At the r2SCAN level, ZrAuPb (space group Pnma) shows an average volume per atom of 21.9 Å^3/atom.
According to r2SCAN-L, Gd2MoO2 (space group I4/mmm) (+2% uniaxial strain along [001], other dimensions held) has a net spin moment of 3.58 μ_B/atom.